DFT results

* hexagonal SrLaPt8B2 in No. 191: r²SCAN real part of the dielectric constant at a wavelength of 633 nm -2.3, imaginary part of the dielectric function at 633 nm 22
* rhombohedral PbFeIn2O6 in No. 146: HSE06 maximum absolute local magnetic moment on Fe (atomic-sphere integration) 4.00 μ_B, maximum absolute local magnetic moment on Pb (atomic-sphere integration) 0.12 μ_B